First-principles data

Calculations on the (010) face of orthorhombic NiSi (Pnma, b shortest), initially bare, with nitrogen adsorbed at an areal density of 7.1 atoms nm⁻² (surface unit cell of 1.13 nm²) with r2SCAN+rVV10 (remark: a rebuilt layer, which a real surface needn't reach; from a provisional projection; the starting surface has a lower form) yield a mean ICOHP of the intact Ni–Si back bonds before modification, for surface Ni bonded to 1 N of the added atoms of -2.05 eV and a final-state average ICOHP of the unbroken back bonds to Si of surface Ni atoms having 1 added N neighbors of -1.95 eV.